First-principles data

compound & symmetry & functional & result \\
\hline
Hg11Ga4P4Cl16 & C2/m & r2SCAN+rVV10 & energy above the convex hull 0.0 meV/atom; cohesive energy per atom 2.46 eV per atom; ρ$_{calc}$ 5.24 g/cm^3; spin-orbit-corrected formation energy per atom -0.880 eV per atom \\
V$_5$Cr$_4$Pd & P4/mmm & r2SCAN & unscreened plasma frequency 3.84 eV; root-mean-square Fermi velocity 2.94 ×10⁵ m/s; figure of merit ρ$_{0λ}$ 11.2 ×10⁻¹⁶ Ω m²; lowest plasma frequency ω$_p$ 2.71 eV; ω$_p$,max 4.30 eV; ρλ product along the best axis 9.00 ×10⁻¹⁶ Ω m² \\
Tl2YGaI6 & R3 & r2SCAN+rVV10 & 6s orbital population per Tl atom (occupied states) 2.0; centroid of the occupied Tl 6s PDOS (E$_{VBM}$ = 0) -4.35 eV; 6p orbital population per Tl atom (occupied states) 0.9; 4d orbital population per Y atom (occupied states) 1.8; 4s orbital population per Ga atom (occupied states) 1.9; centroid of the occupied Ga 4s PDOS (E$_{VBM}$ = 0) -3.38 eV \\
YFe4Ga & F-43m & r2SCAN & unscreened plasma frequency 2.80 eV; root-mean-square Fermi velocity 2.65 ×10⁵ m/s; figure of merit ρ$_{0λ}$ 20.4 ×10⁻¹⁶ Ω m²; spin polarisation of the current 60 % \\
C$_{28}$H$_{22}$Cl$_4$N$_2$Pt & P-1 & r2SCAN+rVV10 & 2p orbital population per N atom (occupied states) 3.6; centroid of the occupied N 2p PDOS (E$_{VBM}$ = 0) -5.68 eV; 1s orbital population per H atom (occupied states) 0.7; centroid of the occupied H 1s PDOS (E$_{VBM}$ = 0) -5.11 eV; 5d orbital population per Pt atom (occupied states) 7.9; centroid of the occupied Pt 5d PDOS (E$_{VBM}$ = 0) -4.50 eV \\
KC6OF5·2H2O & C2/c & r2SCAN+rVV10 & 3p orbital population per K atom (occupied states) 6.0; centroid of the occupied K 3p PDOS (E$_{VBM}$ = 0) -12.29 eV; 1s orbital population per H atom (occupied states) 0.4; centroid of the occupied H 1s PDOS (E$_{VBM}$ = 0) -7.62 eV; 2p orbital population per C atom (occupied states) 2.3; centroid of the occupied C 2p PDOS (E$_{VBM}$ = 0) -6.45 eV \\
Cs2Cu2USe4 & C2/m & r2SCAN+rVV10 & 5p orbital population per Cs atom (occupied states) 6.0; centroid of the occupied Cs 5p PDOS (E$_{VBM}$ = 0) -9.50 eV; 3d orbital population per Cu atom (occupied states) 9.8; centroid of the occupied Cu 3d PDOS (E$_{VBM}$ = 0) -2.25 eV; 6d orbital population per U atom (occupied states) 2.4; 5f orbital population per U atom (occupied states) 3.0 \\
InPaV$_2$O$_8$ & I-4 & HSE06 & largest absolute integrated magnetization in any V atomic sphere 0.74 Bohr magnetons \\
Zr$_2$TiSe$_6$ & C2/m & r2SCAN+rVV10 shifted to the HSE06 gap & RI at 589 nm (vibration direction 30° from a) 3.11; refractive index n for 589 nm light polarised at 46° to the c axis 4.79; refractive index along the b axis at 589 nm 4.88 \\
Ti$_5$MnRu$_4$ & P4/mmm & r2SCAN & Mn-site V$_{zz}$ 0.58 ×10²¹ V/m²; η of the EFG at Mn 0.00; magnitude of the Mn quadrupole coupling constant 4.64 MHz; highest ν$_{NQR}$(Mn) 1.39 MHz \\
iron distannide & Fm-3m & r2SCAN & imaginary part of the interband dielectric function at 0.5 eV 65; imaginary part of the interband dielectric function at 0.75 eV 55; imaginary part of the interband dielectric function at 1 eV 41; imaginary part of the interband dielectric function at 1.25 eV 37; imaginary part of the interband dielectric function at 1.5 eV 34; imaginary part of the interband dielectric function at 2 eV 27 \\
BaBi$_2$O$_4$ & R-3m & r2SCAN+rVV10 shifted to the HSE06 gap & direct absorption edge (α = 1 μm⁻¹) 3.58 eV; calculated blueshift of the absorption onset from the bandgap 0.42 eV; direct absorption edge (α = 10 μm⁻¹) 3.71 eV; 589 nm absorption coefficient due to k-conserving transitions 0.00 per μm; ideal solar cell efficiency for a 0.5 μm thick absorber with direct absorption only 0.8 % \\
Yb2MgSi2 & P4/mbm & r2SCAN & unscreened plasma frequency 2.09 eV; root-mean-square Fermi velocity 1.52 ×10⁵ m/s; figure of merit ρ$_{0λ}$ 21.5 ×10⁻¹⁶ Ω m²; lowest plasma frequency ω$_p$ 1.82 eV; ω$_p$,max 2.54 eV; ρλ product along the best axis 14.0 ×10⁻¹⁶ Ω m² \\
Gd3Fe5O12 & Ia-3d & r2SCAN+U & valence band edge splitting ΔE$_v$ between spin channels 0.03 eV; fully spin-polarised energy range at the bottom of the conduction band 0.71 eV \\
RbBiSiS$_4$ & P2$_1$/c & r2SCAN+rVV10 & K$_0$ 24 GPa \\
SrPdAgSi$_2$ & I-4m2 & r2SCAN & elastic constant C$_{11}$ 155 GPa; elastic constant C$_{12}$ 47.2 GPa; elastic constant C$_{13}$ 73.0 GPa; elastic constant C$_{33}$ 156 GPa; elastic constant C$_{44}$ 55.0 GPa; elastic constant C$_{66}$ 38.0 GPa \\
SrMgTe$_2$ & R-3m & r2SCAN+rVV10 & electron density-of-states effective mass 1.0 mₑ; effective density of states in the conduction band at room temperature 2.6e+19 cm^-3; E$_{CB2}$ − E$_{CB1}$ 0.17 eV; effective mass (holes) 0.47 mₑ; hole DOS effective mass 0.54 mₑ; VB effective density of states at room temperature 1e+19 cm^-3 \\
RhTi3S6 & R-3 & r2SCAN & elastic constant C$_{15}$ 3.9 GPa \\
antiperovskite Fe$_3$NiN & - & r2SCAN & mean Fe Bader volume 10.5 Å3; mean Ni Bader volume 13.7 Å3; mean N Bader volume 8.2 Å3 \\
Zr4Ta3 & P6/mmm & r2SCAN & modulus of rigidity 26.5 GPa; elastic modulus 74.5 GPa; Poisson's ratio (μ) 0.40; ρ$_{calc}$ 10.3 g/cm^3; hydrostatic bulk modulus 129 GPa; universal anisotropy index A^U 0.68 \\
WMo$_2$Br$_{12}$ & P-31m & r2SCAN+U+rVV10 & mean atomic volume 29.3 Å³ per atom \\
Zn$_3$Ga$_3$Al & R-3 & r2SCAN & 3p orbital population per Al atom (occupied states) 2.5; occupied Al 3p band centre relative to E$_F$ -4.57 eV \\
CuRhS$_2$ & R3m & HSE06 & calculated E$_{gap}$ 1.04 eV \\
Ni$_{13}$Rh$_2$ & P-1 & r2SCAN & 3d-projected local density of states at the Fermi level per eV per nickel atom 0.97; 4d-projected local density of states at the Fermi level per eV per rhodium atom 0.66 \\